LDA run on Ca2MgCu2 in P-3m1, H(i)^×, 30-site supercell finished: density of states N(E) averaged over approximately EF ± 0.4 eV = 0.653 states/eV per atom
vdW-DF-cx run on TiIrGe in P-6m2 finished: density of states N(E) averaged over approximately EF ± 0.4 eV = 0.655 states/eV per atom
MS-B86bl run on NbNi9Si2 in P4/mmm, Ag(Ni) (site 1 of 4), 1 in every 36 substituted finished: density of states N(E) averaged over approximately EF ± 0.4 eV = 0.598 states/eV per atom
LDA run on TiMoNi4Si9 in Cm finished: density of states N(E) averaged over approximately EF ± 0.4 eV = 0.422 states/eV per atom
N12 run on Pd4In3Al in P4/mmm, Pd(Al)^×, 32-site supercell finished: density of states N(E) averaged over approximately EF ± 0.4 eV = 0.365 states/eV per atom
r²SCAN run on Ti3Cu4 in I4/mmm, Pb substituting for Ti (10-fold site), 1 in 15 finished: density of states N(E) averaged over approximately EF ± 0.4 eV = 0.446 states/eV per atom, net spin magnetic moment per cell = 0.000 μB, maximum local spin moment = 0.000 μB
PBEsol run on Sr2MgAu3Al4 in P-4m2, Sr(i)^×, 30-site supercell finished: density of states N(E) averaged over approximately EF ± 0.4 eV = 0.440 states/eV per atom
HSE06 run on Fe5Ni3B4 in Amm2, Fe(Ni)^× (next to 4 B, 5 Fe and 6 Ni), 36-site supercell finished: density of states N(E) averaged over approximately EF ± 0.4 eV = 0.300 states/eV per atom, spin polarization near EF = -29.52 %, net spin magnetic moment per cell = 44.38 μB, maximum local spin moment = 3.052 μB
TM run on Ta2Nb3Ru5 in P2/m finished: density of states N(E) averaged over approximately EF ± 0.4 eV = 0.602 states/eV per atom
r²SCAN run on Zr4MoC4 in I4/m finished: density of states N(E) averaged over approximately EF ± 0.4 eV = 0.414 states/eV per atom
HSE06 run on WMo3Cu2Al10 in Cmmm finished: density of states N(E) averaged over approximately EF ± 0.4 eV = 0.076 states/eV per atom
PBEsol run on CoPtPdCu in P4mm, Ga(Cu), 1 in every 8 substituted finished: density of states N(E) averaged over approximately EF ± 0.4 eV = 0.852 states/eV per atom, spin polarization near EF = -52.57 %, net spin magnetic moment per cell = 20.07 μB, maximum local spin moment = 2.006 μB
LDA run on Fe3Ni3Pt8In2 in Fmm2 finished: density of states N(E) averaged over approximately EF ± 0.4 eV = 0.879 states/eV per atom, spin polarization near EF = -33.52 %, maximum local spin moment = 2.957 μB
r²SCAN run on Sc3Ir2Co in P-3m1, Va(Ir)^× (site 2 of 3), 36-site supercell finished: density of states N(E) averaged over approximately EF ± 0.4 eV = 0.432 states/eV per atom, spin polarization near EF = -4.53 %, net spin magnetic moment per cell = 2.91 μB, maximum local spin moment = 1.359 μB
r²SCAN run on Pd3Ag5 in Cmmm, In(Ag) (site 2 of 3), 1 in every 20 substituted finished: density of states N(E) averaged over approximately EF ± 0.4 eV = 0.313 states/eV per atom
r²SCAN run on AgCuZnGeTe4 in I-4, Ga substituting for Zn, 1 in 5 finished: density of states N(E) averaged over approximately EF ± 0.4 eV = 0.175 states/eV per atom
HSE06 run on AgCr4MnSe8 in I-4m2 finished: density of states N(E) averaged over approximately EF ± 0.4 eV = 0.199 states/eV per atom, spin polarization near EF = 63.49 %, maximum local spin moment = 4.429 μB
r²SCAN run on Ta4CoAl in P4/mcc finished: density of states N(E) averaged over approximately EF ± 0.4 eV = 0.783 states/eV per atom
LDA run on BaMgAl3 in I-4m2, Li(Mg), 1 in every 9 substituted finished: density of states N(E) averaged over approximately EF ± 0.4 eV = 0.400 states/eV per atom
r²SCAN run on Ca2PdCuAl4 in Amm2, Va(Al)^× (12-fold site), 32-site supercell finished: density of states N(E) averaged over approximately EF ± 0.4 eV = 0.409 states/eV per atom
r2SCAN+rVV10 run on La2Ir3CuP4 in C222, Ag(Ir) (4-fold site), 1 in every 9 substituted finished: density of states N(E) averaged over approximately EF ± 0.4 eV = 0.334 states/eV per atom
LDA run on C11b MoGe2, Pb(Mo), doped with 20% lead finished: density of states N(E) averaged over approximately EF ± 0.4 eV = 0.420 states/eV per atom
r²SCAN run on Pt7In in Fm-3m, Ga substituting for In, 1 in 8 finished: density of states N(E) averaged over approximately EF ± 0.4 eV = 1.105 states/eV per atom
PBEsol run on V7Mo in R-3m, Ta substituting for Mo, 1 in 4 finished: density of states N(E) averaged over approximately EF ± 0.4 eV = 1.471 states/eV per atom